DFT results

- clean Al(111), ordered monolayer of the carboxylic acid C5H10O2 (R-COOH → RCOO* + ½ H2, R = butyl), 4.15 molecules per nm², 2 per cell: BEEF-vdW on rev-vdW-DF2 geometries (remark: not checked against measurements; a thicker slab binds a little more weakly) SAM formation energy per molecule vs the unfunctionalized surface and gas-phase precursor (negative if exothermic) -1.88 eV
- bare (10-10) surface of AlN, ordered monolayer of the carboxylic acid C13H26O2 (R-COOH → RCOO* + H*, R = dodecyl, H* on a surface anion), 3.24 molecules per nm², 1 per cell: r2SCAN+rVV10 on rev-vdW-DF2 geometries (remark: not checked against measurements) SAM formation energy per molecule vs the unfunctionalized surface and gas-phase precursor (negative if exothermic) -5.71 eV
- clean Cu(100), ordered monolayer of the thiol C11H25NS (R-SH → RS* + ½ H2, R = 11-aminoundecyl), 3.94 molecules per nm², 1 per cell: optB88-vdW on rev-vdW-DF2 geometries (remark: not checked against measurements; without the metal adatoms that real thiolates bind) SAM formation energy per molecule vs the unfunctionalized surface and gas-phase precursor (negative if exothermic) -2.75 eV
- clean Rh(111), ordered monolayer of the thiol C11H24S (R-SH → RS* + ½ H2, R = undecyl), 4.6 molecules per nm², 2 per cell: optB88-vdW on rev-vdW-DF2 geometries (remark: not checked against measurements) SAM formation energy per molecule vs the unfunctionalized surface and gas-phase precursor (negative if exothermic) -3.14 eV